Calculated properties

r2SCAN with semicore states gives a Zn atom (bonded to 4 O at 1.97 to 2.12 Å) in low-density a-InGaZnO4 model with ρ = 5.24 g·cm⁻³ (defect-free, quenched sample 6) (remark: such values missed their lab check; a learned potential made the glass) a ⁶⁷Zn C_Q of 35.6 MHz.